GGA-PBEsol gives trigonal Ge3Sn8C in No. 156 ((0001) biaxial strain, ε = -3%) a volume per atom of 27.3 Å3/atom.